DFT results

Compound & Symmetry & Theory & Result & lab value \\
\hline
Ni5Co4Ti & Cmmm, orthorhombic & DFT-r2SCAN & ρ_calc 8.70 g/cm^3; cohesive energy (E_coh) 4.83 eV atom⁻¹; Fermi-level density of states 0.748 per eV per atom & - \\
In17RuWMo2O36 & P1 & DFT-r2SCAN & ρ_calc 7.14 g/cm^3; cohesive energy (E_coh) 4.79 eV atom⁻¹ & - \\
Mg2VO3 & P-3m1 & r²SCAN+U & ρ_calc 4.28 g/cm^3; signed distance to the hull of all other phases (positive above) -1 meV/atom & - \\
ε-Fe2N-type V2C & - & DFT-r2SCAN & ρ_calc 5.84 g/cm^3; signed distance to the hull of all other phases (positive above) 14 meV/atom; cohesive energy (E_coh) 6.21 eV atom⁻¹; Fermi-level density of states 0.43 per eV per atom & V2C (phase not stated): density = 5.75 g/cm³ (X-ray) \\
GeSi2N4 & P63/m, hexagonal & DFT-r2SCAN & ρ_calc 3.98 g/cm^3; signed distance to the hull of all other phases (positive above) 24 meV/atom; cohesive energy (E_coh) 5.51 eV atom⁻¹ & - \\
FeCoN & P4mm, tetragonal & DFT-r2SCAN & ρ_calc 7.24 g/cm^3; signed distance to the hull of all other phases (positive above) 200 meV/atom; cohesive energy (E_coh) 4.68 eV atom⁻¹; Fermi-level density of states 0.52 per eV per atom & - \\
AlSiAs4Te3 & P-3, trigonal & r²SCAN+rVV10 & ρ_calc 4.71 g/cm^3; signed distance to the hull of all other phases (positive above) 28 meV/atom; cohesive energy (E_coh) 3.30 eV atom⁻¹ & - \\
Ru3Ta2Ac & P4/mmm, tetragonal & DFT-r2SCAN & ρ_calc 13.34 g/cm^3; signed distance to the hull of all other phases (positive above) 97 meV/atom; cohesive energy (E_coh) 6.66 eV atom⁻¹; Fermi-level density of states 0.51 per eV per atom & - \\